Simulation summary

When Zr2RuPdBi2 (space group I-42d) is calculated with r2SCAN shifted to the HSE06 gap, the refractive index n (λ → ∞) is 4.27, the ε∞ is 18.3, the refractive index at a wavelength of 589 nm is 5.82, the optical birefringence (λ → ∞) is 0.027, the Δn at 589 nm is 0.062 and the energy at which direct absorption first reaches 1 per micrometre is 1.47 eV. When CrICl2 (space group #12) is calculated with r2SCAN+U+rVV10 shifted to the HSE06 gap, the refractive index n (λ → ∞) is 2.19, the ε∞ is 4.79, the refractive index at a wavelength of 589 nm is 2.35, the optical birefringence (λ → ∞) is 0.257, the Δn at 589 nm is 0.359 and the Vd is 7.9. We ran r2SCAN shifted to the HSE06 gap on ordered Ga0.25Al0.75P (space group #215) and found that its refractive index n (λ → ∞) is 2.77, its ε∞ is 7.67, its refractive index at a wavelength of 589 nm is 2.98, its energy at which direct absorption first reaches 1 per micrometre is 3.29 eV, its calculated optical absorption onset relative to Eg is 0.98 eV and its energy at which direct absorption first reaches 10 per micrometre is 3.87 eV. When CaMg2Bi2 (space group #164) is calculated with r2SCAN+rVV10 shifted to the HSE06 gap, the refractive index n (λ → ∞) is 3.35, the ε∞ is 11.2, the refractive index at a wavelength of 589 nm is 4.23, the optical birefringence (λ → ∞) is 0.091, the Δn at 589 nm is 0.155 and the energy at which direct absorption first reaches 1 per micrometre is 1.29 eV.